According to r2SCAN meta-GGA, tetragonal Mn3N in P-4m2, #115 has a largest atomic moment of 3.36 μB, a magnetisation of 0.00 T, a size of the spin polarisation at Fermi level of 0.00 % and a lead of parallel spins over the best other order of -222 meV per magnetic atom.
According to r²SCANh, tetragonal Ca2Nd2Cu3O8 in I4/mmm, #139 (remark: 4f moments left out) has a largest atomic moment of 0.62 μB and a magnetisation of 0.00 T.